crystal, space group, theory, remark, mixing enthalpy with respect to Cmcm TaNb2W5 and Cmcm MoNb2W5 [meV atom⁻¹]
TaMoNb4W10, Amm2, SOGGA, doubtful: it includes the strain energy of another functional's geometry, -0.474